Simulation summary

Compound	Method	Remark	Adsorption energy at the base of the step, with respect to an isolated atom (negative means binding) [eV]
one Zr adatom at the A step of Ru(0001), the step with a square microfacet	RPBE	the same calculation in r2SCAN+rVV10 missed its lab check on metal adatoms	-7.360
single Zn atom adsorbed at a close-packed step of Ag(100)	r2SCAN+rVV10	this method missed its lab check on metal adatoms	-1.680
isolated Ru adatom at the B-type step (triangular microfacet) on Os(0001)	r2SCAN+rVV10	this method missed its lab check on metal adatoms; functionals disagree on its spin	-6.149
single Ni atom adsorbed at a close-packed step of Ta(110)	PBEsol	the same calculation in r2SCAN+rVV10 missed its lab check on metal adatoms	-6.043